the RPA on formation and cohesion (on r2SCAN's orbitals) run on B2 FeTi finished: cohesive energy by the RPA = 4.76 eV per atom